## β-Ga₂O₃ in C2/m, substitutional tellurium impurity at the oxygen site (Te_O), charge +1, spin 1/2, on the O site with 3 Ga at a mean 1.91 Å, about Cs symmetry, nucleus: Te with 4 Ga at 2.51 to 3.11 Å and 2 O at 2.74 Å, part of the defect and with the most spin
HSE06 hybrid DFT results
remark: this charge is never the stable one; the isotropic part lacks core polarization; in a test radical the isotropic part was over 25% off the all-electron value
¹²⁵Te isotropic hyperfine parameter a: -541 MHz
anisotropic ¹²⁵Te hyperfine constant b (A∥ = a + 2b): -826 MHz